Computed values

Ca₂ZnSbN (100) (space group P4/mmm) (terminated by half a plane of CaSb, with CaZnN beneath) was studied in r2SCAN meta-GGA, where its surface energy γ equals 0.79 J m-2.

The (100) surface of Ba2Cu(PO4)2 (space group C2/m) (ending in half a plane of Cu over O) was studied in r2SCAN meta-GGA, where its surface energy γ equals 0.67 J m-2.

The (110) surface of Ni8Pd (space group I4/mmm) (ending in Ni2Pd over 3 Ni and, on the other side, ending in 3 Ni over 3 Ni) was studied in r2SCAN meta-GGA, where its averaged surface energy E_surf equals 2.26 J m-2 and its mean direction-averaged surface stress (tensile positive) equals 2.3 N/m.

Within r2SCAN meta-GGA, a dilute Sn dopant in TiVMn₂ (space group P4/mmm) (remark: it replaces Ti; with a chemical potential of -0.21 eV for the replaced atom) is found to have a solution energy relative to the elemental solute of -0.06 eV.

Within r2SCAN meta-GGA, LiYbCu₂P₂ (space group P3̄m1) is found to have an atomic volume of 14.8 Å^3/atom.

Within r2SCAN meta-GGA, Ca₅Ga₂N₄ (010) (space group Cmce) (terminated by half a plane of N, with half a plane of Ca, half a plane of Ca, half a plane of N and Ca beneath) is found to have an azimuthally averaged tensile surface stress of 0.6 N/m.

The (001) surface of BaNiSn3 (space group I4mm) (ending in Ba over Sn and, on the other side, ending in Ni over 2 Sn) was studied in r2SCAN meta-GGA, where its averaged surface energy E_surf equals 0.75 J m-2 and its mean direction-averaged surface stress (tensile positive) equals -0.2 N/m.

Within r2SCAN+rVV10 with HSE06 band edges, the point defect P_{S} in P-Cu₂MoS₄ is found to have a zero-phonon transition energy for hole capture by the q = -1 defect of 1.19 eV, a reorganization energy for hole capture by the q = -1 defect of 0.09 eV, a PL band maximum ħω_max for radiative capture of a VBM hole in charge state -1 of 1.11 eV and a full width at half maximum of the emission band at room temperature for hole capture at charge -1 of 0.16 eV.

Within r2SCAN meta-GGA, a statistically disordered mixed crystal of IrAl₂.₂₅Mg₀.₇₅ (space group P6₃/mmc) is found to have a mean Ir–Al NN distance of 2.68 Å, a mean Ir–Mg NN distance of 2.77 Å, an average first-neighbour Al–Al interatomic distance of 2.80 Å, a mean Al–Mg NN distance of 2.82 Å and an average first-neighbour Mg–Mg interatomic distance of 2.83 Å.

RbGd₂CuS₄ (100) (space group Cmcm) (RbGd₂CuS₄-terminated, with RbGd₂CuS₄ beneath, from the bulk band edges) was studied in HSE06 hybrid DFT, where its CBM depth below vacuum equals 2.97 eV.

The La_{Al}-Y_{Al} complex in sapphire (Al₂O₃) was studied in r2SCAN meta-GGA, where its E_bind ((La_{Al}-Y_{Al})²⁺ formed from La_{Al}⁺ + Y_{Al}⁺, positive means attraction) equals 0.28 eV, its E_bind ((La_{Al}-Y_{Al})⁺ formed from La_{Al}⁺ + Y_{Al}⁰, positive means attraction) equals 0.34 eV and its E_bind ((La_{Al}-Y_{Al})⁰ formed from La_{Al}⁰ + Y_{Al}⁰, positive means attraction) equals 0.19 eV.

Within r2SCAN meta-GGA, a random alloy of Ta0.25Nb0.75 (space group Im-3m) is found to have a heat of formation of 0.00 eV per atom.

Within r2SCAN meta-GGA, CaFe2Ti2(PO4)6 (space group R3) is found to have a heat of formation of -2.47 eV per atom.

YbCuW₂O₈ (010) (space group P2/c) (terminated by 4 O, with Yb beneath) was studied in r2SCAN meta-GGA, where its azimuthally averaged tensile surface stress equals 1.0 N/m.

Within r2SCAN with HSE06 band edges, the point defect V_{Ca} in Ca₂Ge₃O₈ (space group C2/m) is found to have a zero-phonon line (ZPL) for electron capture at q = -1 of 2.99 eV, a d_FC (electron capture, initial charge state -1) of 1.27 eV, an average phonon energy ⟨ħω⟩ for electron trapping at a defect of charge -1 of 65 meV, a lower bound on the Huang–Rhys factor S for electron capture in charge state -1 of 19.4, a configuration-coordinate crossing-point barrier for electron capture by the -1 charge state of 0.59 eV and a luminescence band maximum for radiative capture of an electron by the defect with charge -1 of 1.72 eV.

Alᵢ migration in diamond-cubic Si (+1 charge state) was studied in r2SCAN meta-GGA, where its E_m (along [1 0 1̄] and possibly other directions) equals 1.31 eV.

PuGa₂ (101̄0) (space group P6/mmm) (terminated by half a plane of Pu, with Ga beneath) was studied in r2SCAN meta-GGA, where its local magnetic moment of the topmost Pu atoms equals 5.29 μ_B.

Within r2SCAN+rVV10 with HSE06 band edges, the point defect Hᵢ in 1T-PtS₂ (remark: further charges may be stable) is found to have a zero-phonon transition energy for hole capture by the q = -1 defect of 0.77 eV, a reorganization energy for hole capture by the q = -1 defect of 0.15 eV, a mean phonon energy E_ph for capture of a hole by the -1 charge state of 125 meV, a classical energy barrier for hole capture by multiphonon emission at charge -1 of 0.63 eV, a PL band maximum ħω_max for radiative capture of a VBM hole in charge state -1 of 0.62 eV and a full width at half maximum of the emission band at room temperature for hole capture at charge -1 of 0.33 eV.

The point defect Hᵢ in MgZnTeSe (space group R3m) was studied in HSE06 hybrid DFT, where its (+/-) level relative to the valence band maximum equals 1.02 eV and its (+/-) level's depth below the conduction band minimum equals 1.52 eV.

Within HSE06 hybrid DFT, orthorhombic Cu₂ZnGeS₄ (010) (Cu₂S₂-terminated, with ZnGeS₂ beneath, from the bulk band edges) is found to have a CBM depth below vacuum of 3.88 eV.

Within r2SCAN meta-GGA, the (011) facet of CaNi₂O₃(O₂) (space group Pmmn) (O-terminated, with Ni (out of NiO), O and NiO beneath, from the bulk band edges) is found to have a CBM depth below vacuum of 5.18 eV.

Se vacancy in BiAl2Se4 (space group P4/nnc) was studied in r2SCAN+rVV10 with HSE06 band edges, where its zero-phonon line (ZPL) for electron capture at q = -1 equals 1.57 eV and its d_FC (electron capture, initial charge state -1) equals 1.32 eV.

Within DD-RSH-CAM, the point defect V_{P} in ordered In₀.₂₅Al₀.₇₅P (space group P4̄3m) is found to have a (-/2-) level relative to the valence band maximum of 2.49 eV and a (-/2-) level's depth below the conduction band minimum of 0.07 eV.

Within r2SCAN meta-GGA, P migration by the interstitial mechanism in ZnTe (zinc-blende, charge -1) (remark: The final single points moved r2SCAN's barrier by -0.15 eV, so it depends on the k-points, or on which electronic state a run finds; this method missed its lab check) is found to have an E_m (at least along [1 0 1̄]) of 0.49 eV.

The point defect As_{Si} in Mg₂SnSiP₄ (space group I4̄) was studied in r2SCAN with HSE06 band edges, where its full width at half maximum of the emission band at room temperature for hole capture at charge 0 equals 0.28 eV.

Within PBE0, the Ge_{Y}-Zr_{Y} complex in C-type Y₂O₃ (remark: some electrons of Ge_Y(-2) may be the host's own) is found to have an E_bind ((Ge_{Y}-Zr_{Y})²⁻ formed from Ge_{Y}²⁻ + Zr_{Y}⁰, positive means attraction) of 0.98 eV.

Within r2SCAN meta-GGA, the Hf–Sn exchange defect in HfSnO₄ (space group Cmmm) (charge: 0) is found to have a formation energy of a pair of neighbouring anti-site defects of 0.23 eV.

Within PBE0, the Ga_{In}-V_{In} complex in c-In₂O₃ is found to have an E_bind ((Ga_{In}-V_{In})⁰ formed from Ga_{In}⁰ + V_{In}⁰, positive means attraction) of 0.43 eV, an E_bind ((Ga_{In}-V_{In})⁻ formed from Ga_{In}⁰ + V_{In}⁻, positive means attraction) of 0.35 eV and an E_bind ((Ga_{In}-V_{In})³⁻ formed from Ga_{In}⁰ + V_{In}³⁻, positive means attraction) of 0.02 eV.

The point defect Hᵢ in KNb₃O₈ (space group Cmcm) was studied in r2SCAN with HSE06 band edges (remark: further charges may be stable), where its number of unpaired spins in charge state +1 equals 0.00 and its number of unpaired spins in charge state 0 equals 1.

Sn4Se3S (space group Pm) was studied in r2SCAN+rVV10, where its atomic volume equals 26.6 Å^3/atom.

Naᵢ migration in 3C-SiC (+1 charge state) was studied in HSE06 hybrid DFT (remark: this method missed its lab check), where its migration energy for three-dimensional diffusion equals 1.97 eV.

Cu₂MgSnTe₄ (110) (space group I4̄) (Te-terminated, with CuSn beneath, from the bulk band edges) was studied in HSE06 hybrid DFT, where its VBM depth below vacuum equals 5.20 eV.